Calculated properties

GeSiO4 (P21) (-1.5% biaxial strain in the (001) plane) was studied in DFT (PBEsol), where its total energy per atom referenced to zero strain equals 0.985 meV per atom and its average in-plane normal stress (+ tensile, − compressive) equals -0.735 GPa. h-boron nitride (+2% uniaxial strain along [0001]) was studied in r2SCAN+rVV10, where its total energy per atom referenced to zero strain equals -0.084 meV per atom and its axial stress under uniaxial loading (tensile positive) equals 0.700 GPa. Within DFT (r2SCAN), orthorhombic Cu5NiSn2 (Pmm2, #25) (-1.2% uniaxial strain along [001]) (remark: doubtful) is found to have a total energy per atom referenced to zero strain of 0.763 meV per atom. T-lanthanum cuprate (I4/mmm, #139) (+1% uniaxial strain along [001]) was studied in PET-MAD-S 1.6 (machine-learned potential), where its total energy per atom referenced to zero strain equals 0.865 meV per atom and its axial stress under uniaxial loading (tensile positive) equals 2.093 GPa. Within PET-OMAD-S (machine-learned potential), alpha-GaPO4 (P3121) (-1.5% uniaxial strain along [11-20], other dimensions held) is found to have a total energy per atom referenced to zero strain of 0.569 meV per atom and an axial stress under uniaxial loading (tensile positive) of -0.916 GPa. Mg2Zn3O5 (Imm2) (-2% uniaxial strain along [100]) was studied in MACE-MPA-0 (machine-learned potential), where its total energy per atom referenced to zero strain equals 2.015 meV per atom and its axial stress under uniaxial loading (tensile positive) equals -2.641 GPa. Within DFT (LDA), monoclinic ordered W0.5Mo0.5SSe (Cm, #8) (+1% biaxial strain in the (100) plane) is found to have a total energy per atom referenced to zero strain of 3.011 meV per atom and an average in-plane normal stress (+ tensile, − compressive) of 2.553 GPa. 2H-barium manganite (P6_3/mmc, #194) (+1.5% biaxial strain in the (0001) plane, other dimensions held) was studied in MACE-MPA-0 (machine-learned potential), where its total energy per atom referenced to zero strain equals 4.225 meV per atom and its average in-plane normal stress (+ tensile, − compressive) equals 3.011 GPa. monoclinic ordered Mg0.5Cd0.5Se0.25Te0.75 (Cm, #8) (-1.6% uniaxial strain along [001]) was studied in DFT (PBEsol), where its total energy per atom referenced to zero strain equals 0.969 meV per atom and its axial stress under uniaxial loading (tensile positive) equals -0.553 GPa. Within DFT (PBEsol), GeSb2Se4 (R-3m) (+0.75% biaxial strain in the (0001) plane) is found to have a total energy per atom referenced to zero strain of 0.035 meV per atom and an average in-plane normal stress (+ tensile, − compressive) of 0.115 GPa. Within PET-OMat-S+D3(BJ) (machine-learned potential), monoclinic CsAuBr2Cl (Cm, #8) (+2% biaxial strain in the (100) plane) is found to have a total energy per atom referenced to zero strain of 2.016 meV per atom and an average in-plane normal stress (+ tensile, − compressive) of 0.480 GPa. Within MACE-MPA-0 (machine-learned potential), monoclinic ordered Pd2Ge0.5Si0.5 (C2/m, #12) (-3.6% biaxial strain in the (001) plane, other dimensions held) (remark: doubtful) is found to have a total energy per atom referenced to zero strain of 42.49 meV per atom and an average in-plane normal stress (+ tensile, − compressive) of -12.88 GPa. Within MACE-MPA-0 (machine-learned potential), a sheet of VReS4 (+4.5% uniaxial strain along a shortest lattice vector) is found to have a total energy per atom referenced to zero strain of 23.55 meV per atom and a 2D uniaxial stress σ (positive in tension) of 2.730 N/m. ferroelectric orthorhombic zirconia (-2% biaxial strain in the (001) plane) was studied in DFT (r2SCAN), where its total energy per atom referenced to zero strain equals 14.22 meV per atom and its average in-plane normal stress (+ tensile, − compressive) equals -9.820 GPa. Within DFT (PBEsol), tetragonal ordered ZnS0.4Se0.4Te0.2 (I-4m2, #119) (+3% uniaxial strain along [001]) is found to have a total energy per atom referenced to zero strain of 2.888 meV per atom and an axial stress under uniaxial loading (tensile positive) of 1.531 GPa. orthorhombic CoFe (Cmm2, #35) (+1.5% biaxial strain in the (010) plane) was studied in MACE-MPA-0 (machine-learned potential), where its total energy per atom referenced to zero strain equals 6.174 meV per atom and its average in-plane normal stress (+ tensile, − compressive) equals 5.495 GPa. orthorhombic ordered InP0.5As0.5 (Pmn2_1, #31) (+1.5% shear strain between [010] and [001]) was studied in DFT (PBEsol), where its total energy per atom referenced to zero strain equals 0.442 meV per atom and its stress in shear equals 0.352 GPa. trigonal ScInAlN3 (P3m1, #156) (+0.5% biaxial strain in the (0001) plane) was studied in PET-OMAD-S (machine-learned potential), where its total energy per atom referenced to zero strain equals 0.778 meV per atom and its average in-plane normal stress (+ tensile, − compressive) equals 2.317 GPa. Within MACE-MPA-0 (machine-learned potential), tetragonal BaMnSb2 (I4/mmm, #139) (+1.2% biaxial strain in the (001) plane) (remark: not the ground state) is found to have a total energy per atom referenced to zero strain of 1.603 meV per atom and an average in-plane normal stress (+ tensile, − compressive) of 0.688 GPa. Within DFT (LDA), trigonal In4GaAlAs6 (P3m1, #156) (+1.6% biaxial strain in the (0001) plane) is found to have a total energy per atom referenced to zero strain of 5.143 meV per atom and an average in-plane normal stress (+ tensile, − compressive) of 1.963 GPa. CuPt-ordered Ga0.5Al0.5As (R3m, #160) (-2.25% uniaxial strain along [0001], other dimensions held) was studied in GFN1-xTB (tight binding), where its total energy per atom referenced to zero strain equals 4.157 meV per atom and its axial stress under uniaxial loading (tensile positive) equals -2.640 GPa. Within PET-MAD-S 1.6+D3(BJ) (machine-learned potential), hexagonal ordered MoS0.5Se1.5 (P-6m2, #187) (+1.5% biaxial strain in the (0001) plane, other dimensions held) is found to have a total energy per atom referenced to zero strain of 5.424 meV per atom and an average in-plane normal stress (+ tensile, − compressive) of 2.824 GPa. Within PET-MAD-S 1.6 (machine-learned potential), YSc2In2N5 (R3m) (-3% biaxial strain in the (0001) plane) is found to have a total energy per atom referenced to zero strain of 30.98 meV per atom and an average in-plane normal stress (+ tensile, − compressive) of -14.03 GPa. A sheet of Pt3TeS2Se3 (+1% biaxial strain in its plane) was studied in DFT (LDA), where its total energy per atom referenced to zero strain equals 1.884 meV per atom and its average in-plane stress (tensile positive) equals 0.958 N/m.